Computed values

| Formula | Space group | Functional | Average volume per atom [Å³/atom] |
|---|---|---|---|
| BaNbO₂N | P4mm | r2SCAN meta-GGA | 14.7 |